{"compound": "orthorhombic Al4CoY (001) surface", "space_group": "Pmma", "system": "NSP calculation", "method": "r2SCAN meta-GGA", "specific surface energy [J/m²]": 1.4}
{"compound": "monoclinic V2O5 (100) surface", "space_group": "P2_1/c", "method": "r2SCAN meta-GGA", "specific surface energy [J/m²]": 0.4}
{"compound": "cubic V2CuS4 (310) surface", "space_group": "Fd-3m", "method": "r2SCAN+rVV10", "specific surface energy [J/m²]": 0.8}
{"compound": "triclinic K3NaAg4N4O12F4 (001) surface", "space_group": "P1", "method": "r2SCAN meta-GGA", "specific surface energy [J/m²]": 0.3}
{"compound": "orthorhombic PdFe2Mn (011) surface", "space_group": "Immm", "method": "r2SCAN meta-GGA", "specific surface energy [J/m²]": 1.9}
{"compound": "rhombohedral AlMn3Y2 (11-20) surface", "space_group": "R-3m", "method": "r2SCAN meta-GGA", "specific surface energy [J/m²]": 1.5}
{"compound": "tetragonal Zn4Hf5 (001) surface", "space_group": "I4/mmm", "method": "r2SCAN meta-GGA", "specific surface energy [J/m²]": 1.8}
{"compound": "LuCuO3", "space_group": "Pna21", "system": "(001) surface", "method": "r2SCAN+U", "remark": "may be polar", "specific surface energy [J/m²]": 1.0}
{"compound": "monoclinic SnPO4Cl (100) surface", "space_group": "C2/c", "method": "r2SCAN meta-GGA", "specific surface energy [J/m²]": 0.8}
{"compound": "trigonal TeS (10-10) surface", "space_group": "P3_121", "method": "r2SCAN+D4", "specific surface energy [J/m²]": 0.2}
{"compound": "tetragonal WO2I2 (310) surface", "space_group": "I4/m", "method": "r2SCAN+D4", "specific surface energy [J/m²]": 0.1}
{"compound": "Fe11Co2Rh3", "space_group": "Pm-3m", "system": "(110) surface", "method": "r2SCAN meta-GGA", "specific surface energy [J/m²]": 2.5}